First-principles data

Formula	Space group	Functional	Configurational energy (P-4m2 ordering taken as zero) [meV atom⁻¹]
Ga2PAs	F-43m	PET-OMAD-S (machine-learned potential)	1.690